First-principles data

Calculations on a Cd_Li center (next to 4 Ga and 4 Li) in AuGaLi2 in F-43m (1 in every 16 substituted) with r2SCAN meta-GGA yield an average DOS within approximately ±0.4 eV of the Fermi level of 0.284 states/eV per atom.

With HSE06 hybrid DFT, we obtain for O5PSb in C2/c a calculated maximum bandgap in the neighbourhood of the Fermi energy of 4.871 eV and a calculated energy gap between occupied and unoccupied states of 4.871 eV.

With DFT-LDA, we obtain for a neutral Se vacancy in HfSSe in P-3m1 (24-atom cell) (remark: doubtful: the moment doesn't fit the electron count, so bands are partly filled on this k-mesh) a total spin moment ms of the cell of 1.452 Bohr magnetons and a maximum site-projected spin moment of 0.173 Bohr magnetons.

In experiments on C (P63/mmc), the band gap is 0.0 eV (graphite, 0 K). Calculations on graphite (C) in P63/mmc with SCAN yield a calculated E_gap of 0.00 eV.